DFT results

AlCuTe2 (I-42d, #122)
functional: strained cells' levels (r2SCAN, without spin-orbit coupling)
conduction-band deformation potential: 2.5 eV